Calculated properties

When a neutral missing Si atom in orthorhombic MnCoSi (Pnma, orthorhombic) (Si-rich chemical potentials) is calculated with r²SCAN, the energy of formation is 3.1 eV.
We ran r²SCAN on a neutral missing Ge atom in La6MnGe2S14 (P3, trigonal) (germanium-rich environment, lattice site 1b: x/a = 1/3, y/b = 2/3, z/c = 0.58) and found that its energy of formation is 3.7 eV.
We ran r²SCAN on a neutral Mn vacancy in Mn2Ga2Si (P-3m1) (Mn-rich) and found that its energy of formation is 0.7 eV.
When a neutral missing O atom in post-perovskite CaIrO3 (8f position, fractional coordinates 0, 0.37, 0.55, oxygen-rich environment) is calculated with r²SCAN, the energy of formation is 3.5 eV.
When a neutral missing Ba atom in Ba3W2O9 (R-3c, rhombohedral) (Ba-rich chemical potentials) is calculated with r²SCAN, the energy of formation is 9.6 eV.
We ran r²SCAN on a neutral missing Fe atom in Fe5Si (P-3m1, trigonal) (2d site at (1/3, 2/3, 0.68), Fe-rich limit) and found that its energy of formation is 1.3 eV.
When a neutral La vacancy in CaLa2Cu2O6 (I4/mmm) (La-rich) is calculated with r²SCAN, the energy of formation is 9.5 eV.
When a neutral missing As atom in AsPO5 (P212121, orthorhombic) (As-rich chemical potentials) is calculated with r²SCAN, the energy of formation is 10.4 eV.